Simulation summary

r2SCAN gives U₃Rh₃Ga₈ in Imm2 a magnetization M of 0.00 μB/atom.
r2SCAN predicts that RbCr₂PS in I4mm has a magnetization M of 0.00 μB/atom.
PBE gives α-AlF3 in R-3c a magnetization M of 0.00 μB/atom.
r2SCAN gives HfMnAs in Pnma a magnetization M of 0.00 μB/atom.
HSE06+D3 predicts that ThNCl (thorium nitride chloride) in P4/nmm has a magnetization M of 0.00 μB/atom.
r2SCAN+D4 predicts that (SeCl3)(SeO3Cl) in P3 has a magnetization M of 0.00 μB/atom.
PBE gives MnO₂ (manganese dioxide) in P-3m1 a magnetization M of 0.00 μB/atom.
r2SCAN predicts that Li7Sn in Pm-3 has a magnetization M of 0.00 μB/atom.